First-principles data

compound & space group & case & functional & remark & surface energy [J/m2] \\
\hline
Ba-Ag-Ga compound BaAg4Ga2 & I4/mmm, tetragonal & (321) surface & r²SCAN & perhaps lowered by a distortion & 0.57 \\